Calculated properties

According to DFT-r2SCAN, tetragonal ordered Hf$_{0.5}$Zr$_{0.5}$O$_{2}$ (I-4m2, No. 119) has a crystal density of 6.51 g cm⁻³ and an atomisation energy per atom of 7.63 eV per atom.

At the DFT-r2SCAN level, rhombohedral Rb$_{2}$Ni$_{9}$In$_{11}$ (R-3m, No. 166) shows a crystal density of 7.02 g cm⁻³, a decomposition energy ΔE$_{d}$ (compound minus competing phases) of 10 meV/atom, an atomisation energy per atom of 3.38 eV per atom and a total DOS at the Fermi energy of 0.47 per eV per atom.

At the DFT-PBEsol level, hexagonal AlB$_{2}$ (P6/mmm, No. 191) shows a crystal density of 3.18 g cm⁻³, a decomposition energy ΔE$_{d}$ (compound minus competing phases) of 2 meV/atom and a total DOS at the Fermi energy of 0.12 per eV per atom. In the lab, AlB2 (P6/mmm) shows a density of 3.19 g/cm³ (hexagonal, X-ray).

According to r2SCAN+rVV10, KNa(HNO3)4(NO3)2 (P1) has a crystal density of 2.03 g cm⁻³, a decomposition energy ΔE$_{d}$ (compound minus competing phases) of 20 meV/atom and an atomisation energy per atom of 3.73 eV per atom.

According to r2SCAN+rVV10, triclinic Er6IrI10 (P-1) has a crystal density of 6.68 g cm⁻³ and a decomposition energy ΔE$_{d}$ (compound minus competing phases) of -1 meV/atom.

According to DFT-r2SCAN, orthorhombic NiPtSi$_{2}$ (Pmc2$_{1}$, No. 26) has a crystal density of 9.56 g cm⁻³, a decomposition energy ΔE$_{d}$ (compound minus competing phases) of 8 meV/atom, an atomisation energy per atom of 5.50 eV per atom and a total DOS at the Fermi energy of 0.22 per eV per atom.

According to DFT-r2SCAN, cubic KCu (Fm-3m, No. 225) (spin-restricted) has a crystal density of 2.26 g cm⁻³ and an atomisation energy per atom of 1.72 eV per atom.

According to r2SCAN+rVV10, Li3AuO (Pm-3m) has a crystal density of 6.52 g cm⁻³, a decomposition energy ΔE$_{d}$ (compound minus competing phases) of 150 meV/atom and an atomisation energy per atom of 3.55 eV per atom.

According to DFT-r2SCAN, orthorhombic Li$_{3}$NbO$_{4}$ (Pmn2$_{1}$, No. 31) has a crystal density of 3.31 g cm⁻³ and an atomisation energy per atom of 5.42 eV per atom.

According to DFT-r2SCAN, Cu8Ir4Te7I8 (P3m1) has a crystal density of 6.92 g cm⁻³, a decomposition energy ΔE$_{d}$ (compound minus competing phases) of 110 meV/atom, an atomisation energy per atom of 3.32 eV per atom and a total DOS at the Fermi energy of 0.24 per eV per atom.

According to r2SCAN+rVV10, BiTaMo2O11 (R3) has a crystal density of 5.48 g cm⁻³ and an atomisation energy per atom of 5.60 eV per atom.

According to DFT-r2SCAN, tetragonal ordered ZnGe$_{0.5}$Si$_{0.5}$N$_{2}$ (I-4, No. 82) has a crystal density of 5.53 g cm⁻³, a decomposition energy ΔE$_{d}$ (compound minus competing phases) of 10 meV/atom and an atomisation energy per atom of 4.45 eV per atom.

At the r2SCAN+rVV10 level, rhombohedral InGeTe (R-3m, No. 166) shows a crystal density of 5.59 g cm⁻³, a decomposition energy ΔE$_{d}$ (compound minus competing phases) of 38 meV/atom, an atomisation energy per atom of 3.31 eV per atom and a total DOS at the Fermi energy of 0.01 per eV per atom.

According to DFT-r2SCAN, orthorhombic NaTi$_{4}$SiN$_{3}$ (Cmcm, No. 63) has a crystal density of 3.94 g cm⁻³, an atomisation energy per atom of 5.67 eV per atom and a total DOS at the Fermi energy of 0.602 per eV per atom.

According to DFT-r2SCAN, trigonal Nb$_{2}$CSe$_{2}$ (P-3m1, No. 164) has a crystal density of 6.56 g cm⁻³, an atomisation energy per atom of 6.01 eV per atom and a total DOS at the Fermi energy of 0.20 per eV per atom.

At the DFT-r2SCAN level, orthorhombic Y$_{3}$IrC (Pnma, No. 62) shows a crystal density of 7.29 g cm⁻³, a decomposition energy ΔE$_{d}$ (compound minus competing phases) of 64 meV/atom, an atomisation energy per atom of 6.01 eV per atom and a total DOS at the Fermi energy of 0.54 per eV per atom.